DFT results

We ran r2SCAN+rVV10 on the ligand transfer F* + MoO2Cl2 → Cl* + MoO2FCl, which hands Cl to a top Zn atom (originally bonded to 4 F and 1 O) on fluorinated wurtzite ZnO(10-10), with 11.9 F per nm² (1.34 nm² cell) (remark: other bonds change too; the surface is metastable, as it has a lower form) and found that its Bader charge on the reacting Zn atom in the transition state is 1.38 e, its Bader charge on the reacting F atom in the transition state is -0.76 e, its Bader charge on the reacting Mo atom in the transition state is 2.60 e and its Bader charge on the reacting Cl atom in the transition state is -0.61 e.

We ran r2SCAN+rVV10 on the etch step CF3I(g) → CF3 (on 1 S) + I (on 1 Zn) (CF3I breaking its C-I bond) on bare cubic zinc-blende ZnS(110) (1.22 nm² slab cell) and found that its Bader charge on the reacting Zn atom in the transition state is 0.93 e, its Bader charge on the reacting S atom in the transition state is -0.79 e, its Bader charge on the reacting C atom in the transition state is 2.11 e and its Bader charge on the reacting I atom in the transition state is -0.29 e.